DFT results

When an O atom (bonded to 2 Si at 1.61 to 1.64 Å with an angle of 140°; 1.9 Å into the amorphous SiO2 from the interface) in a stack of non-crystalline SiO2 layer over a non-crystalline InGaZnO4 underlayer is calculated with DFT-HSE06 (remark: one small model of the interface), the O IAO charge (ground state) is -0.91 e. We ran rev-vdW-DF2 on TiCl4/Ni(111), clean surface (coverage 1.20 per nm², intact) (remark: at best metastable, as a reacted form is lower in r2SCAN+rVV10) and found that its d_min(Ti_ads-Ni_surf) is 2.11 Å. When a Ga atom (neighbours O at 1.81, 1.82 and 1.87 Å; nearest metal Ga at 3.12 Å; 1.87 Å from the defect) at an O vacancy (charge +1; the missing O was bonded to 1 In and 2 Ga; nearest metals Ga at 1.8 Å, Ga at 1.9 Å, In at 2.3 Å, In at 3.5 Å and Ga at 3.6 Å) in amorphous InGaO_x (In/Ga = 1/1) is calculated with DFT-r2SCAN (remark: not checked against measurements; a learned potential made the glass; this method's Ga and In couplings were 30 to 70% too small in two measured radicals; the isotropic part lacks core polarization; this form is never the stable one in HSE06), the isotropic hyperfine coupling a_iso of gallium-69 is 517 MHz, the principal hyperfine parameter A_ii(⁶⁹Ga), smallest by absolute value is 477 MHz, the gallium-69 principal hyperfine parameter A of intermediate magnitude is 484 MHz and the ⁶⁹Ga hyperfine tensor eigenvalue of greatest magnitude is 591 MHz. When the gas-phase ion-pair formation e⁻ + MeCH=NH → CH3CNH⁺ + H⁻ + e⁻ (parent molecule: ethanimine) is calculated with CCSD(T)//ωB97X-D3(BJ) (remark: not checked against measurements), the E_th (thermochemical, 0 K) is 9.55 eV.